First-principles data

With PBEsol on HSE06 geometries, we obtain for interstitial O (charge -2; 2.8 Å into the amorphous HfO2 from the interface; nearest its centre are O at 0.0 Å, Hf at 2.0 Å and Hf at 2.3 Å) in a stack of amorphous HfO2 on amorphous SiO2 (remark: atoms' shifts narrowly missed their lab check; one small model of the interface; includes a wider rearrangement of the stack; atoms move off their sites) an initial-state Hf 4f binding-energy shift caused by the defect (one atom 2.6 Å from the defect's centre) of -0.39 eV, an initial-state O 1s binding-energy shift caused by the defect (one atom 2.9 Å from the defect's centre) of -0.28 eV, an initial-state O 1s binding-energy shift caused by the defect (one atom 3.0 Å from the defect's centre) of -0.40 eV, an initial-state O 1s binding-energy shift caused by the defect (one atom 3.1 Å from the defect's centre, the lower in value of 2 sorts there) of -0.45 eV, an initial-state O 1s binding-energy shift caused by the defect (one atom 3.1 Å from the defect's centre, the higher in value of 2 sorts there) of -0.22 eV and an initial-state O 1s binding-energy shift caused by the defect (one atom 3.3 Å from the defect's centre, the 3rd highest in value of 3 sorts there) of -0.80 eV.